First-principles data

| Formula | Space group | Case | Method | Result |
|---|---|---|---|---|
| orthorhombic NbYN2 | Pnma, No. 62 | (100) surface, 5.6-Å-thick slab | HSE06 hybrid DFT | calculated smallest direct gap 0.574 eV |
| trigonal InAgNi2 | P-3m1, No. 164 | - | PET-OMat-S (machine-learned potential) | bulk modulus 105 GPa |